Calculated properties

rev-vdW-DF2 run on surface step NH* + O* → OH* + N* over Al-terminated RuAl(100) (remark: this method missed its lab check; a lower minimum lies just before the saddle) finished: activation barrier from the separately adsorbed reactants = 0.66 eV
rev-vdW-DF2 run on the reaction CH2CHC(O)CHCC* + O* → CHCHC(O)CHCC* + OH* on Rh(211) (remark: this method missed its lab check) finished: activation barrier from the separately adsorbed reactants = 1.26 eV